Crystal	Space group	Functional	Electron density-of-states effective mass [mₑ]	Conduction-band effective DOS at 300 K [per cm³]	Energy difference between the first and second conduction bands [eV]	Hole eff. mass [mₑ]	mh* (DOS) [mₑ]	Valence band effective density of states Nv at 300 K [per cm³]
Sr3Ce2ThP6	C2/m	r2SCAN+rVV10	21	2.4e+21	0.00	1.1	1.8	6e+19